| Crystal | Space group | Theory | Magnetization M [μ_B/atom] |
|---|---|---|---|
| marcasite lithium superoxide | - | r²SCAN | 0.0 |
| Eu4Cd2TlPb | P4/mmm | r²SCAN | 0.0 |
| NaAg2ZnF6 | P2_1/c, no. 14 | r²SCAN | 0.1 |
| CsLuUS5 | Cmcm | r2SCAN+rVV10 | 0.0 |
| Li2NpCl6 | P4_2/mnm, no. 136 | r²SCAN | 0.0 |
| K3LaU2Te6 | C2/m, no. 12 | r2SCAN+rVV10 | 0.0 |
| inverse trirutile Cr2MoO6 | - | r2SCAN+U | 0.0 |
| Yb2FeSbO7 | Imma | r2SCAN+U | 0.2 |
| Zr2V3Mo | R-3m, no. 166 | r²SCAN | 0.1 |
| TiNiRhAl | F-43m, no. 216 | r²SCAN | 0.0 |
| BiCdIrO6 | P-31c, no. 163 | r²SCAN | 0.0 |
| Sr2InIrO6 | C2/m | r²SCAN | 0.0 |
| KGdNiO3 | Cmcm, no. 63 | r2SCAN+U | 0.0 |
| CoRh5Pt6 | Immm | r²SCAN | 0.6 |
| EuTl3 | Pm-3m, no. 221 | r²SCAN | 0.0 |
| ZrNb3Zn8 | P3m1, no. 156 | r²SCAN | 0.0 |
| Hf3Cu5 | P4/mmm, no. 123 | r²SCAN | 0.0 |
| MgMnV2O6 | C2/c, no. 15 | r2SCAN+U | 0.7 |
| FeSb2F8 | P-1, no. 2 | r2SCAN+U+rVV10 | 0.0 |
| Hf3CoAl3Si2 | P-62m, no. 189 | r²SCAN | 0.1 |
| RbIrH2Cl8 | P-1, no. 2 | r2SCAN+rVV10 | 0.0 |
| U2O5 (uranium pentoxide) | C2/c, no. 15 | r2SCAN+U | 0.0 |
| Na2CoTiF8 | Cmmm, no. 65 | r2SCAN+U | 0.0 |
| CuZn3O(PO4)2 | C2/m, no. 12 | r²SCAN | 0.0 |
| CeAcB12 | P4/mmm, no. 123 | r²SCAN | 0.0 |
| FrCeZnSe3 | Cmcm | r2SCAN+rVV10 | 0.0 |
| Ca3Ni2PdPt6 | R-3m | r²SCAN | 0.0 |
| RbCe(CO3)2 | C2/c, no. 15 | r2SCAN+U | 0.1 |
| KCuUS4 | P-1, no. 2 | r²SCAN | 0.0 |
| Y6In2Ga | P-62m, no. 189 | r²SCAN | 0.5 |
| La3PN5 | I4/mcm, no. 140 | r²SCAN | 0.1 |
| BaGdB12 | P4/mmm, no. 123 | r²SCAN | 0.0 |